First-principles data

Task: estimate the r2SCAN+rVV10//rev-vdW-DF2 result for the CH3C(O)2CHC(CH3)O* fragmentation step giving CH3C(CH)O* + CH3C(O)O* on an Mo(321) slab (remark: the same calculation in rev-vdW-DF2 missed its lab check).
Answer: ETS − EIS, with the adsorbed reactant as initial state 0.47 eV

Q: What does rev-vdW-DF2 give for the decomposition of surface-bound N2 to 2 surface-bound nitrogen atoms on the Ru(10-15) facet (remark: this method missed its lab check)?
A: The ETS − EIS, with the adsorbed reactant as initial state is 0.57 eV and the saddle-point energy with respect to the gaseous reactant is -0.48 eV.